{"compound": "Pd3Pt3Cu2", "space_group": "Immm", "method": "DFT-PBEsol", "bulk modulus [GPa]": 226}
{"compound": "Rb1 S2 Y1", "space_group": "P6₃/mmc", "system": "+2.25% biaxial strain in the (10-10) plane", "method": "DFT-HSE06", "remark": "without LO-TO splitting", "highest zone-center phonon frequency [cm⁻¹]": 309}
{"compound": "scheelite-type HfSiO₄", "system": "+2.4% biaxial strain in the (110) plane, other dimensions held", "method": "DFT-r2SCAN", "energy relative to the unstrained cell [meV/atom]": 19.04, "mean in-plane stress, positive in tension [GPa]": 12.29}
{"compound": "Ca1 K2 S1 Te2 Zn1", "space_group": "Cm", "method": "PBEsol+D3(BJ)", "formation energy [eV per atom]": -1.12}
{"compound": "B2 Cd1 O6 Ti1", "space_group": "R3̄", "method": "G0W0+BSE", "binding energy of the lowest direct exciton [eV]": 0.916, "energy of the lowest bright exciton [eV]": 4.083, "refractive index at 589 nm with excitons": 2.086}
{"compound": "Cu2CdSiSe4", "space_group": "I-42m", "method": "PET-OMat-S+D3(BJ) (machine-learned potential)", "shear modulus (Hill average) [GPa]": 22.69, "Young's modulus (Hill average) [GPa]": 61.29, "elastic constant C11 [GPa]": 89.48, "elastic constant C12 [GPa]": 63.15, "elastic constant C13 [GPa]": 58.78, "elastic constant C33 [GPa]": 77.93}
{"compound": "Pd1 Te2", "space_group": "P3̄m1", "system": "+2% uniaxial strain along [11-20]", "method": "DFT-HSE06", "density of states within about 0.2 eV of the Fermi level [states/eV per atom]": 0.387, "mean Fermi velocity [10⁵ m/s]": 6.937, "energy relative to the unstrained cell [meV/atom]": 2.817, "uniaxial stress, positive in tension [GPa]": 1.873}
{"compound": "Pt1 Ta4", "space_group": "C2/m", "method": "optB88-vdW", "remark": "doubtful: it includes the strain energy of another functional's geometry", "formation energy [eV per atom]": -0.20}
{"compound": "Ga1 Pt1 Zr1", "space_group": "P6₃/mmc", "system": "+1.5% uniaxial strain along [11-20], other dimensions held", "method": "DFT-HSE06", "remark": "without LO-TO splitting", "highest zone-center phonon frequency [cm⁻¹]": 250}
{"compound": "Au4 Sc1 Y3", "space_group": "P4/mmm", "method": "PET-OMat-S (machine-learned potential)", "remark": "without LO-TO splitting", "highest zone-center phonon frequency [cm⁻¹]": 190}
{"compound": "Pd1 Si2 Y1", "space_group": "R3̄m", "method": "DFT-r2SCAN", "density of states within about 0.2 eV of the Fermi level [states/eV per atom]": 0.327, "mean Fermi velocity [10⁵ m/s]": 6.578, "Drude plasma energy (mean over directions) [eV]": 4.806, "Drude plasma energy (in the basal plane) [eV]": 4.913, "Drude plasma energy (along c) [eV]": 4.583, "resistivity times mean free path, ρλ (mean over directions) [10⁻¹⁶ Ω m²]": 15.36}
{"compound": "wurtzite MgSe", "space_group": "P6₃mc", "system": "-4.5% biaxial strain in the (10-10) plane", "method": "DFT-HSE06", "calculated smallest direct gap [eV]": 3.565, "energy relative to the unstrained cell [meV/atom]": 23.00, "mean in-plane stress, positive in tension [GPa]": -3.062, "expt.": "unstrained MgSe (zinc blende, F-43m): band gap 4.05 eV (300 K)"}
{"compound": "Cl3 F1", "space_group": "Cmc2₁", "system": "at 2 GPa", "method": "PET-OMAD-S+D3(BJ) (machine-learned potential)", "remark": "without LO-TO splitting", "highest zone-center phonon frequency [cm⁻¹]": 501}
{"compound": "Hf2PtS5Se", "space_group": "P3m1", "system": "-1% uniaxial strain along [1-100]", "method": "PET-MAD-S 1.6+D3(BJ) (machine-learned potential)", "energy relative to the unstrained cell [meV/atom]": 0.907, "uniaxial stress, positive in tension [GPa]": -1.370}
{"compound": "Cd2 S2 Se3 Zn3", "space_group": "R3m", "system": "-1% biaxial strain in the (11-20) plane", "method": "DFT-HSE06", "volume [Å³ per atom]": 23.8}
{"compound": "H1 O1 Se1 Y1", "space_group": "P2₁/m", "method": "BLYP", "remark": "doubtful: it includes the strain energy of another functional's geometry", "formation energy [eV per atom]": -2.02}